First-principles data

compound; case; method; remark; computed gap of the cell at Γ (before the molecule comes) [eV]; computed gap of the cell at Γ (with the molecule beside it, before it reacts) [eV]; computed gap of the cell at Γ (at the transition state) [eV]; computed gap of the cell at Γ (in the product) [eV]
amorphous SiCN:H with a hydrogen content of 39 at.% (simulation cell Si36N22C28H54); reaction Si-H + HCl → Si-Cl + H2 of one molecule with one Si-H bond, for a representative 1.5 Å bond between the Si under attack (bound to 1 H, 1 N, 2 C) and the leaving-group H (bound to 1 Si); PBE0-D3(BJ) on r²SCAN+rVV10 geometries; the glass is a bond-switching model; 5.49; 5.56; 5.23; 5.53